Formula & Functional & Energy from the start [eV] \\
\hline
Ge/Si(001) system with 4 Ge added (geometry 698513) & PBEsol & -0.75 \\
SiO2: α-quartz with 2 C and 1 N added, and 2 O removed, in charge state +1, structure 0e5d00 & r2SCAN & -1.15 \\